r2SCAN+rVV10 run on α-cristobalite SiO2(101) with 4.9 single silanols per nm², etch step (*O)3SiF + HCl(g) + NH3(g) → (*O)2SiClF + *OH + NH3(g) (HCl breaking the Si-O back bond, with NH3 as the proton's relay), 1.63 nm² cell finished: highest occupied level of the slab (before the step, relative to vacuum) = -8.21 eV, lowest unoccupied level of the slab (before the step, relative to vacuum) = -1.53 eV, highest occupied level of the slab (after the step, with any gaseous product gone, relative to vacuum) = -8.15 eV, lowest unoccupied level of the slab (after the step, with any gaseous product gone, relative to vacuum) = -1.58 eV